Calculated properties

Calculations on BaP2O6 (C2/c, no. 15) with hybrid DFT (HSE06) yield a theoretical smallest direct gap of 7.250 eV.